Calculated properties

tetragonal CaOsSe₃ in I4/mcm was studied in MACE-MPA-0 (machine-learned potential), where its formation enthalpy equals -0.57 eV per atom.
trigonal SrCu₂Sb₂ in P3̄m1 was studied in PBE, where its formation enthalpy equals -0.31 eV per atom.
trigonal CrMnPBi in P3m1 was studied in PBEsol, where its formation enthalpy equals 0.03 eV per atom.
tetragonal Ca₂TiNbO₆ in P4/mmm was studied in PW91 (remark: doubtful: it includes the strain energy of another functional's geometry), where its formation enthalpy equals -3.04 eV per atom.
Within r²SCAN, rhombohedral Hf₅B₄N in R3̄m is found to have a formation enthalpy of -0.83 eV per atom.
Within LAK, trigonal TiZr₂N₃ in P3̄m1 (remark: doubtful: it includes the strain energy of another functional's geometry) is found to have a formation enthalpy of -1.79 eV per atom.
Within PET-OMat-S (machine-learned potential), CdMg2Bi2 in P-3m1 is found to have a formation enthalpy of -0.06 eV per atom.
monoclinic HfWZr₂S₈ in C2/m was studied in PBE, where its formation enthalpy equals -1.24 eV per atom.
MgZn5O6 in R3 was studied in vdW-DF-cx (remark: doubtful: it includes the strain energy of another functional's geometry), where its formation enthalpy equals -1.90 eV per atom.
Sc4Ir2InAl in Pmmm was studied in LAK (remark: doubtful: it includes the strain energy of another functional's geometry), where its formation enthalpy equals -0.82 eV per atom.
Within PBE, tetragonal Ba₃SrZr₂Pb₂O₁₂ in I4mm (remark: doubtful: it includes the strain energy of another functional's geometry) is found to have a formation enthalpy of -2.46 eV per atom.
tetragonal Ba₂SnTiO₆ in P4mm was studied in PBE, where its formation enthalpy equals -2.64 eV per atom.